Cu3 Se2 (space group P-42_1m), +2.25% equibiaxial strain in (001); DFT (PBEsol); a 6.376 Å; lattice parameter c 4.217 Å; density 6.754 g/cm3; mean nearest-neighbour distance 2.420 Å; shortest bond length from Se to its first coordination sphere 2.393 Å; longest Se–neighbour distance in the first coordination sphere 2.527 Å [experiment: unstrained Cu3 Se2 (umangite, P-421m): density 6.59 g/cm³ (X-ray density); unstrained Cu3 Se2 (umangite, tetragonal, P-421m): a = 6.402, c = 4.276 Å]
manganese nickel nitride (Mn3NiN) (space group Pm-3m); revPBE; net magnetic moment μ 1.48 μ_B/atom
MoNbCo6 (space group P4/mmm); r2SCAN+rVV10 (remark: doubtful: it includes the strain energy of another functional's geometry); heat of formation 0.07 eV/atom
Ge2 Ni3 Pt2 Si3 (space group P3m1), pressurized to 6 GPa; r2SCAN meta-GGA; volumetric strain -4.267 %